a 6-atom Nb cluster on Cu(100), lowest flat-lying form / r2SCAN+rVV10 / minimum Nb–Nb distance within the cluster 2.32 Å / shortest distance to a surface Cu atom 2.57 Å / Bader net charge on the supported cluster (positive = electron-deficient) 1.94 e / cluster net spin magnetic moment from Hirshfeld analysis 0.0 Bohr magnetons / adhesion energy relative to the free cluster frozen in its supported geometry (positive = bound) 14.90 eV
a 6-atom Nb cluster on bare ZrN(100), lowest flat-lying form / r2SCAN+rVV10 / minimum Nb–Nb distance within the cluster 2.45 Å / shortest distance to a surface N atom 2.09 Å / Bader net charge on the supported cluster (positive = electron-deficient) 0.21 e / cluster net spin magnetic moment from Hirshfeld analysis 2.8 Bohr magnetons / adhesion energy relative to the free cluster frozen in its supported geometry (positive = bound) 18.11 eV